| compound | system | theory | remark | energy relative to the wurtzite film [meV per formula unit] |
|---|---|---|---|---|
| h-BN-like AlN with 6.25% Hf and 2.08% compensating vacancies on the cation sublattice, constrained to be planar | wz (0001) in-plane lattice, ε∥ = -3%, 1 SQS, Al44Hf3N48 | r²SCAN+rVV10 | not checked against measurements | 580.8 |
| Lu-substituted GaN in the layered hexagonal phase, kept flat, with Lu at 33.3% cation-site occupancy | wz (0001) in-plane lattice, ε∥ = +2%, 1 SQS, Ga32Lu16N48 | DFT (r2SCAN) | not checked against measurements | 256.0 |
| AlN with dual cation substitution by Ca (8.33%) and Hf (8.33%) in the layered-hexagonal (h-BN-type) phase, layers held planar | wz (0001) in-plane lattice, ε∥ = -3%, 1 SQS, Al40Ca4Hf4N48 | HSE06 on r²SCAN+rVV10 geometries | not checked against measurements | 584.4 |
| GaN with dual cation substitution by Ca (8.33%) and Zr (8.33%) in the layered-hexagonal (h-BN-type) phase, layers held planar | wz (0001) in-plane lattice, ε∥ = 0%, 1 SQS, Ga40Ca4Zr4N48 | r²SCAN+rVV10 | not checked against measurements | 435.0 |
| layered hexagonal (held flat) GaN with Zn on 16.7% of the cation sites and Hf on 16.7% of the cation sites | clamped to the wurtzite phase's (0001) plane at +2% biaxial strain, one quasi-random Ga32Zn8Hf8N48 cell | DFT (r2SCAN) | not checked against measurements | 288.6 |
| AlN with dual cation substitution by Mg (16.7%) and Ti (16.7%) in the layered-hexagonal (h-BN-type) phase, layers held planar | wz (0001) in-plane lattice, ε∥ = 0%, 1 SQS, Al32Mg8Ti8N48 | r²SCAN+rVV10 | not checked against measurements | 252.8 |
| GaN with dual cation substitution by Ca (16.7%) and Zr (16.7%) in the layered-hexagonal (h-BN-type) phase, layers held planar | wz (0001) in-plane lattice, ε∥ = 0%, 1 SQS, Ga32Ca8Zr8N48 | HSE06 on r²SCAN+rVV10 geometries | not checked against measurements | 331.8 |
| AlN with dual cation substitution by Zn (8.33%) and Zr (8.33%) in the layered-hexagonal (h-BN-type) phase, layers held planar | wz (0001) in-plane lattice, ε∥ = -1%, 1 SQS, Al40Zn4Zr4N48 | r²SCAN+rVV10 | not checked against measurements | 427.9 |